Crystal	System	Functional	Result
the second intermediate in the aqueous cleavage of the Si-H bond of Si-H at a corner of a ten-atom cage cut from silicon and capped with H, as on a (111) face (a cluster model of silicon) by F⁻	3 further explicit waters, etchant at 1 mol/L, associative path; at this point: with the bond broken and a new group on the center	ωB97M-V/SMD//B3LYP-D4	IAO net charge q(Si) of the central atom 0.59 e; leaving H atom charge (IAO) -0.49 e; Si-F Wiberg bond order (new bond) 0.59
the second intermediate in the aqueous cleavage of the Si-Ge bond of Si(GeH3)(OH)2-GeH3 (a cluster model of SiGe) by HF2⁻	3 further explicit waters, etchant at 1 mol/L, associative path; at this point: with the bond broken and a new group on the center	ωB97M-V/SMD//B3LYP-D4	IAO net charge q(Si) of the central atom 1.62 e; leaving Ge atom charge (IAO) -0.37 e; Si-F Wiberg bond order (new bond) 0.60
second intermediate in the aqueous cleavage of the Si-C bond of SiF3-CH(SiH3)2 (a cluster model of SiC or SiCO) by OH⁻	3 further explicit waters, etchant at 1 mol/L, associative path; at this point: with the bond broken and a new group on the center	ωB97M-V/SMD//B3LYP-D4	IAO net charge q(Si) of the central atom 2.11 e; leaving C atom charge (IAO) -1.33 e; Si-O Wiberg bond order (new bond) 0.92
third transition state in the aqueous cleavage of the Si-Ge bond of Si(OSiH3)2(GeH3)-GeH3 (a cluster model of SiGe under its native oxide) by HF2⁻	3 further explicit waters, etchant at 1 mol/L, associative path; at this point: H transfer	ωB97M-V/SMD//B3LYP-D4	IAO net charge q(Si) of the central atom 1.60 e; leaving Ge atom charge (IAO) -0.17 e
second intermediate in the aqueous cleavage of the Si-H bond of Si(GeH3)(SiH3)(OH)-H (a cluster model of SiGe) by F⁻	3 further explicit waters, etchant at 1 mol/L, associative path; at this point: with the bond broken and a new group on the center	ωB97M-V/SMD//B3LYP-D4	IAO net charge q(Si) of the central atom 1.18 e; leaving H atom charge (IAO) -0.52 e; Si-F Wiberg bond order (new bond) 0.58
third transition state in the aqueous cleavage of the Si-Si bond of Si(SiH3)2(OH)-SiH3 (a cluster model of silicon) by OH⁻ with N(CH3)4⁺	3 further explicit waters, etchant at 1 mol/L, its parts already together, associative path; at this point: H transfer	ωB97M-V/SMD//B3LYP-D4	IAO net charge q(Si) of the central atom 1.05 e; leaving Si atom charge (IAO) -0.06 e
the third transition state in the aqueous cleavage of the Si-Si bond of SiH(SiH3)2-SiH3 (a cluster model of silicon) by OH⁻ with N(CH3)4⁺	3 further explicit waters, etchant at 1 mol/L, its parts already together, associative path; at this point: H transfer	ωB97M-V/SMD//B3LYP-D4	IAO net charge q(Si) of the central atom 0.65 e; leaving Si atom charge (IAO) -0.08 e
second intermediate in the cleavage of the Si–Sn bond of the SiGeSn cluster model SiH2(OH)-SnH3 by HF2⁻ in aqueous solution	3 further explicit waters, etchant at 1 mol/L, direct path with no adduct; at this point: with the bond broken and a new group on the center	ωB97M-V/SMD//B3LYP-D4	IAO net charge q(Si) of the central atom 1.45 e; leaving Sn atom charge (IAO) -0.19 e
the second intermediate in the aqueous cleavage of the Si-Si bond of SiF2-Si on an edge of a ten-atom cage cut from silicon and capped with H, as on a (100) face (a cluster model of silicon) by OH⁻	3 further explicit waters, etchant at 1 mol/L, associative path; at this point: with the bond broken and a new group on the center	ωB97M-V/SMD//B3LYP-D4	IAO net charge q(Si) of the central atom 1.63 e; leaving Si atom charge (IAO) -0.37 e; Si-O Wiberg bond order (new bond) 0.81
second intermediate in the aqueous cleavage of the Si-Si bond of SiH2-SiH2 in the ring SiH2(SiH2)3 (a cluster model of amorphous silicon) by HF	3 further explicit waters, etchant at 1 mol/L, associative path; at this point: with the bond broken and a new group on the center	ωB97M-V/SMD//B3LYP-D4	IAO net charge q(Si) of the central atom 0.89 e; leaving Si atom charge (IAO) -0.31 e; Si-F Wiberg bond order (new bond) 0.58
fourth transition state in the aqueous cleavage of the Si-Si bond of SiH3-SiH3 (a cluster model of silicon) by F⁻	3 further explicit waters, etchant at 1 mol/L, associative path; at this point: H transfer	ωB97M-V/SMD//B3LYP-D4	IAO net charge q(Si) of the central atom 1.06 e; leaving Si atom charge (IAO) -0.02 e
third transition state in the aqueous cleavage of the Si-Si bond of Si(OH)3-SiH3 (a cluster model of silicon) by HF2⁻ with NH4⁺	3 further explicit waters, etchant at 1 mol/L, its parts already together, associative path; at this point: Si-F forms and H transfer	ωB97M-V/SMD//B3LYP-D4	IAO net charge q(Si) of the central atom 1.98 e; leaving Si atom charge (IAO) -0.29 e; Wiberg bond order of the Si–F bond being formed 0.19
the second intermediate in the aqueous cleavage of the Si-Si bond of SiF3-Si(SiH3)3 (a cluster model of silicon) by water	3 further explicit waters, in pure water, associative path; at this point: with the bond broken and a new group on the center	ωB97M-V/SMD//B3LYP-D4	IAO net charge q(Si) of the central atom 2.13 e; leaving Si atom charge (IAO) -0.56 e; Si-O Wiberg bond order (new bond) 0.83
the third transition state in the aqueous cleavage of the Si-Ge bond of SiH(GeH3)F-GeH3 (a cluster model of SiGe) by water	3 further explicit waters, in pure water, associative path; at this point: H transfer	ωB97M-V/SMD//B3LYP-D4	IAO net charge q(Si) of the central atom 1.30 e; leaving Ge atom charge (IAO) -0.18 e
third activated complex of the reaction in which an aqueous HF2⁻ ion breaks the silicon–germanium bond of the SiGe model compound Si(SiH3)2(OH)-GeH3	3 further explicit waters, etchant at 1 mol/L, associative path; at this point: H transfer	ωB97M-V/SMD//B3LYP-D4	IAO net charge q(Si) of the central atom 1.10 e; leaving Ge atom charge (IAO) -0.10 e
fourth transition state in the aqueous cleavage of the Si-Sn bond of SiF3-SnH3 (a cluster model of SiGeSn) by HF	3 further explicit waters, etchant at 1 mol/L, associative path; at this point: H transfer	ωB97M-V/SMD//B3LYP-D4	IAO net charge q(Si) of the central atom 2.10 e; leaving Sn atom charge (IAO) 0.12 e
second intermediate in the aqueous cleavage of the Si-Si bond of SiH(SiH3)2-SiH3 (a cluster model of silicon) by water (helped by NH3)	3 further explicit waters, etchant at 1 mol/L, associative path; at this point: with the bond broken and a new group on the center	ωB97M-V/SMD//B3LYP-D4	IAO net charge q(Si) of the central atom 0.66 e; leaving Si atom charge (IAO) -0.26 e; Si-O Wiberg bond order (new bond) 0.74
the second transition state in the aqueous cleavage of the Si-Si bond of Si(AsH2)(SiH3)(OH)-SiH3 (a cluster model of silicon with arsenic) by water	3 further explicit waters, in pure water, direct path with no adduct; at this point: 3 H transfers	ωB97M-V/SMD//B3LYP-D4	IAO net charge q(Si) of the central atom 1.13 e; leaving Si atom charge (IAO) -0.20 e
third transition state in the aqueous cleavage of the Si-Si bond of SiHF-Si on an edge of a ten-atom cage cut from silicon and capped with H, as on a (100) face (a cluster model of silicon) by OH⁻	3 further explicit waters, etchant at 1 mol/L, associative path; at this point: H transfer	ωB97M-V/SMD//B3LYP-D4	IAO net charge q(Si) of the central atom 1.29 e; leaving Si atom charge (IAO) -0.21 e
fourth transition state in the aqueous cleavage of the Si-Ge bond of SiH3-GeH3 (a cluster model of SiGe) by F⁻	3 further explicit waters, etchant at 1 mol/L, associative path; at this point: H transfer	ωB97M-V/SMD//B3LYP-D4	IAO net charge q(Si) of the central atom 1.06 e; leaving Ge atom charge (IAO) -0.11 e
second intermediate in the aqueous cleavage of the Si-H bond of Si(AsH2)(SiH3)(OH)-H (a cluster model of silicon with arsenic) by F⁻	3 further explicit waters, etchant at 1 mol/L, associative path; at this point: with the bond broken and a new group on the center	ωB97M-V/SMD//B3LYP-D4	IAO net charge q(Si) of the central atom 1.21 e; leaving H atom charge (IAO) -0.45 e; Si-F Wiberg bond order (new bond) 0.57
second intermediate in the aqueous cleavage of the Si-Si bond of SiH(SiH3)(OH)-SiH3 (a cluster model of silicon) by HF2⁻	3 further explicit waters, etchant at 1 mol/L, associative path; at this point: with the bond broken and a new group on the center	ωB97M-V/SMD//B3LYP-D4	IAO net charge q(Si) of the central atom 1.27 e; leaving Si atom charge (IAO) -0.27 e; Si-F Wiberg bond order (new bond) 0.59
second intermediate in the aqueous cleavage of the Si-Ge bond of Si(GeH3)(OH)2-GeH3 (a cluster model of SiGe) by water (helped by H3PO4)	3 further explicit waters, etchant at 1 mol/L, associative path; at this point: with the bond broken and a new group on the center	ωB97M-V/SMD//B3LYP-D4	IAO net charge q(Si) of the central atom 1.56 e; leaving Ge atom charge (IAO) -0.35 e
second transition state in the aqueous cleavage of the Si-Si bond of Si(SiH3)3-SiH3 (a cluster model of silicon) by water	3 further explicit waters, in pure water, direct path with no adduct; at this point: 2 H transfers	ωB97M-V/SMD//B3LYP-D4	IAO net charge q(Si) of the central atom 0.48 e; leaving Si atom charge (IAO) -0.08 e